DFT results

amorphous oxide with a metal composition of In:Ga:Zn = 1:2:1, O atom (bonded to 2 Ga and 1 Zn; 2.53 Å from the defect) at an O vacancy (charge 0; the missing O was bonded to 1 In and 2 Ga; nearest metals Ga at 1.5 Å, Ga at 1.8 Å, In at 2.9 Å, In at 2.9 Å and Zn at 3.2 Å) / r2SCAN (remark: not checked against measurements; a learned potential made the glass; with the core hole its sign may differ) / initial-state oxygen 1s core-electron binding energy minus its mean value in the film without defects 0.04 eV / O 1s binding energy shift in the initial-state approximation, relative to the same atom without the defect 0.04 eV
monoclinic ZrO2, Nb_Zr-V_O associate, charge -1, spin 1, on the O site with 4 Zr at a mean 2.21 Å, about C1 symmetry, nucleus: Nb with 6 O at 2.12 to 2.27 Å, part of the defect and with the most spin / HSE06 (remark: transition-metal guests' couplings missed their lab check; much of the isotropic part may be the PAW potential's error; the PAW potential put a test molecule's isotropic part far off; the orbital term is left out, and may be large) / A_iso(⁹³Nb) -179 MHz
(001) face of silicon (2×1 structure, rest of the surface covered with H), band of the Si-H stretch of SiH bonded to three Si (one mode per cell) beside the reacting site before the step H2O(g) → OH* + H* (at the two atoms of one dimer (bare Si and bare Ge)), simulation cell of 2.4 nm² / rev-vdW-DF2 / harmonic frequency 2081 1/cm
wurtzite GaN in No. 186, Mg_Ga-F_i associate, defect charge 0, Cs point symmetry / HSE06 at r2SCAN's lattice / bond length r(F–N) in the defect centre 1.451 Å / bond length r(Mg–F) in the defect centre 1.863 Å